Crystal, Space group, Method, Lattice thermal conductivity in its best direction at 300 K by the Boltzmann equation in r2SCAN [W/(m K)]
K3AsSe4, Pnma, r2SCAN, 0.43